Formula  Space group  System  Method  Remark  Result
RuSi  Pm-3m  dissolved Rh, rich limits set by the pure elements or spontaneous vacancies, ignoring other compounds  optB86b-vdW on r2SCAN geometries  the same calculation in r2SCAN missed its lab check; this route is in doubt  equilibrium activation energy of diffusion by Ru vacancies, from its most stable site (Ru-rich) 4.96 eV; equilibrium activation energy of diffusion by Si vacancies, from its most stable site (Ru-rich) 3.67 eV; equilibrium activation energy of diffusion by Ru vacancies, from its most stable site (Si-rich) 4.36 eV; equilibrium activation energy of diffusion by Si vacancies, from its most stable site (Si-rich) 5.47 eV
Al3 Ru2  #139  dissolved Ca, element-rich limits at μi = μi(pure element) or where a vacancy formation energy reaches zero, other compounds neglected  r2SCAN meta-GGA  this method missed its lab check  equilibrium activation energy of diffusion by Ru vacancies, from its most stable site (Ru-rich) 6.88 eV; equilibrium activation energy of diffusion by Ru vacancies, from its most stable site (Al-rich) 3.05 eV